Task: estimate the transition-state theory on rev-vdW-DF2//r2SCAN+rVV10 (no better than guessing on published processes) result for the initial uptake of MoCl5 after the inhibitor N,N-dimethylaniline (100 Pa; a full layer wherever it stays) on clean Mo(110) vs. a-Si₃N₄, σ(NH₂) = 4.3 nm⁻², σ(NH) = 4.3 nm⁻² (precursor partial pressure 10 Pa) (remark: this method missed its lab check on sticking probabilities; first steps on ideal surfaces, not a film's selectivity; one patch of a glass that a learned potential made; the slab has a lower form; this approach missed its lab check on selectivity; uptake on Mo(110) may be too high; uptake on Si3N4 may be too high).
Answer: log10 of the uptake rate on Mo(110) over that on Si3N4 (250 °C) 0.0

Task: estimate the r2SCAN with HSE06 band edges result for an As-for-N substitution in ScAl₇N₈ [Cm, No. 8] (ordered alloy, 2a site coordinated by 4 Al at an average distance of 1.94 Å, under the growth conditions most favorable for this defect, Δμ_As = 0 eV and Δμ_N = -1.17 eV relative to the elemental phases) (remark: the host itself is unstable; the chemical potentials are unsure; an unsure finite-size correction; not checked against measurements).
Answer: formation energy with Fermi level at valence band top (charge +5) -0.45 eV, formation energy with Fermi level at valence band top (charge +4) 0.29 eV and formation energy with Fermi level at valence band top (charge +3) 0.27 eV

Q: What does LAK on r2SCAN geometries give for an O atom (neighbours Zn at 2.11 Å (which has 4 O), In at 2.12 Å (5 O), In at 2.15 Å (5 O), In at 2.22 Å (6 O); 3.47 Å from the defect) at an O vacancy (charge +1; the missing O was bonded to 3 In and 1 Zn; nearest metals Zn at 1.8 Å, In at 2.1 Å, In at 2.1 Å, In at 2.9 Å and In at 3.1 Å) in amorphous indium zinc oxide with an atomic In:Zn ratio of 1:1 (remark: a learned potential made the glass; it may ionize in a larger cell; this form is never the stable one in HSE06)?
A: The net s spin on the atom (in its PAW sphere) is 0.005 electrons and the net p spin on the atom (in its PAW sphere) is 0.049 electrons.

Q: What does PBEsol at r2SCAN's lattice give for interstitial N next to interstitial N in 4H-SiC [P63mc] (4H polytype, charge 0, C1 symmetry, local vibrational mode: the 3rd highest of 5 found about its light atoms)?
A: The harmonic wavenumber is 1063 cm-1.